First-principles data

crystal  space group  functional  result
In2Ga2AsSb3  P3m1  DFT-PBEsol  elastic stiffness constant C44 20.20 GPa; νH 0.290; empirically estimated Vickers hardness 3.515 GPa; isotropic aggregate VP 3.756 km s⁻¹; polycrystalline shear wave velocity 2.042 km s⁻¹; θD from elastic constants 218.1 K
CaGeMg  P-62m  PET-OMat-S (machine-learned potential)  elastic stiffness constant C44 41.54 GPa; νH 0.174; isotropic aggregate VP 5.470 km s⁻¹; polycrystalline shear wave velocity 3.437 km s⁻¹; θD from elastic constants 394.1 K